- Sc2O3 in R-3c, at 6 GPa: DFT (PBEsol) electron effective mass 1.61 m_0
- FeSi-type RuSi: DFT (PBE) polycrystalline Poisson's ratio ν (Hill average) 0.291, longitudinal sound velocity vl (polycrystalline) 6.503 km s⁻¹, S-wave velocity of the polycrystalline material 3.529 km s⁻¹, ΘD (elastic) 495.1 K
- CdS in P63/mmc: PET-MAD-S 1.6 (machine-learned potential) formation energy per atom -0.72 eV/atom; vs experimental value: CdS (α, wurtzite, P63mc): formation enthalpy -34.5 kcal/mol (298 K)
- Ga2AlSbAs2 in Imm2: rSCAN theoretical band gap 0.54 eV
- TaNbCN in P4/mmm, -1.2% biaxial strain in the (001) plane: DFT (r2SCAN) DOS near EF (about ±0.2 eV) 0.364 states/eV per atom, average electron speed at the Fermi level 9.082 10⁵ m/s, ΔE vs. the undeformed cell 8.333 meV atom⁻¹, ⟨σ∥⟩ (tension positive) -10.19 GPa
- omega-Zr: DFT (PBEsol) (remark: without LO-TO splitting) highest optical phonon frequency at Γ 148 cm^-1
- Mn2NiCuSb2 in R3m: DFT (r2SCAN) magnetic moment 1.50 Bohr magnetons per atom
- CrWN2 in P-6m2, ε_biax = -0.5% in the (0001) plane: DFT (PBEsol) magnetic moment 0.09 Bohr magnetons per atom
- ordered PtGe0.5Si0.5 in Pmn21: SevenNet-l3i5 (machine-learned potential) average volume per atom 16.2 Å³/atom
- Sn2S3Te in C2: PET-OMAD-S (machine-learned potential) average volume per atom 30.1 Å³/atom
- ordered WS1.25Se0.75 in Pm, +3% biaxial (001) strain at constant perpendicular cell length: GW (G0W0 from PBE) theoretical band gap 0.97 eV
- MoSeTe in P63mc: PBE+D3(BJ) mh* (harmonic average over directions) 1.091 m_0, Hill shear modulus 41.41 GPa, modulus of elasticity (Hill average) 98.74 GPa, C11 159.2 GPa, C12 34.41 GPa
- ordered Sc0.6In0.4N in R-3m: MACE-MPA-0+D3(BJ) (machine-learned potential) lowest zone-centre optic mode frequency (negative when imaginary) 78.96 cm^-1
- alpha-quartz SiO2 in P3221: DFT (PBE) theoretical band gap 5.61 eV; vs experimental value: band gap 9.0 eV (quartz, approximate)
- Nb2CuAl in Pmmm, +2% biaxial strain in the (001) plane, other dimensions held: LAK DOS near EF (about ±0.2 eV) 0.554 states/eV per atom, average electron speed at the Fermi level 4.092 10⁵ m/s
- CaMnSSe in Cm, -1.6% [100] uniaxial strain: DFT (PBEsol) highest spin magnetic moment among all atomic sites 4.139 μ_B, ΔE vs. the undeformed cell 1.455 meV atom⁻¹, uniaxial stress (tension positive) -1.343 GPa